ordered Mg0.25Cd0.25Zn0.5Se (space group I-42m) was studied in TASK, where its calculated TASK lowest direct band gap minus fundamental band gap equals 0.00 eV.
NaV3O7 (space group Pnma) was studied in r²SCAN, where its volumetric mass density equals 3.49 g/cc, its energy above the convex hull of competing phases equals 37 meV atom⁻¹ and its E_coh equals 5.73 eV atom⁻¹.